Calculated properties

AuGeS3Sc [Cmcm, orthorhombic]
functional: r2SCAN
electric field gradient V_zz at Sc: 2.83 ×10²¹ V/m²
scandium electric field gradient (EFG) asymmetry parameter: 0.18
size of the Sc NMR quadrupolar coupling C_Q: 15.0 MHz
max. NQR freq. (Sc): 3.21 MHz
electric field gradient V_zz at Ge: 8.30 ×10²¹ V/m²
germanium electric field gradient (EFG) asymmetry parameter: 0.42

CsCu2Mn3Te6 [C2/m, monoclinic]
functional: r²SCAN+rVV10
magnetisation μ_0M: 0.43 T
electron spin polarisation at ε_F: 94 %

Li4CuNi3O8 [C2/m]
functional: HSE06
theoretical bandgap: 1.92 eV

Ni2RhSr [R3m, rhombohedral]
functional: r2SCAN
magnetisation μ_0M: 0.25 T
electron spin polarisation at ε_F: -35 %

Cu4O12P3 [C2/c, monoclinic]
functional: r2SCAN
formation energy from the elements: -1.62 eV per atom

CoPt9Rh2 [P4/mmm, tetragonal]
functional: r2SCAN
mean Bader atomic volume of cobalt: 9.7 Å^3
mean Bader atomic volume of rhodium: 13.4 Å^3
mean Bader atomic volume of platinum: 15.6 Å^3

Sn2SbSe [P4/mmm]
functional: r²SCAN+rVV10
Sn 5s contribution to N(E_F) in states per eV per Sn atom: 0.14
Sn 5p contribution to N(E_F) in states per eV per Sn atom: 0.26
Sb 5s contribution to N(E_F) in states per eV per Sb atom: 0.043
Sb 5p contribution to N(E_F) in states per eV per Sb atom: 0.49
Se 4p contribution to N(E_F) in states per eV per Se atom: 0.18

RbLaPtO3 [C2/m]
functional: r2SCAN
mean Bader atomic volume of rubidium: 24.6 Å^3
mean Bader atomic volume of lanthanum: 18.4 Å^3
mean Bader atomic volume of platinum: 19.4 Å^3
mean Bader atomic volume of oxygen: 13.5 Å^3